Simulation summary

vdW-DF-cx gives SrZrCu10 (space group Pmmm) an electronic density of states near the Fermi level (within about 0.4 eV) of 0.542 states/eV per atom.
hybrid DFT (HSE06) predicts that a neutral Ag-on-Sn antisite (site 1 of 2) in AgSn4Sb5 (space group I4/mmm) (supercell of 50 atoms) has an electronic density of states near the Fermi level (within about 0.4 eV) of 0.420 states/eV per atom.
hybrid DFT (HSE06) gives substitutional Sc on the Ca site in CaCu2O3 (space group Pmmn) (substitution level 1/8) (remark: doubtful: the cells may differ in a second way, such as a distortion that only some of them made, so their differences needn't come from the stated change) an electronic density of states near the Fermi level (within about 0.4 eV) of 0.142 states/eV per atom.
DFT-PBEsol predicts that a neutral Ni-on-Ru antisite in Sc2RuNi (space group Fm-3m) (supercell of 32 atoms) has an electronic density of states near the Fermi level (within about 0.4 eV) of 0.503 states/eV per atom.